[DD-PBE0 on HSE06 geometries] rutile tin dioxide (space group P42/mnm, #136), point defect C_{O}, charge -1, spin 1/2, about C2v symmetry, nucleus: Sn with 6 O at 1.99 to 2.08 Å, 4.72 Å from the atom with the most spin (remark: the isotropic part lacks core polarization): a_iso(¹¹⁹Sn) = 39.3 MHz, A_dip(¹¹⁹Sn) (A∥ = A_iso + 2A_dip) = 0.75 MHz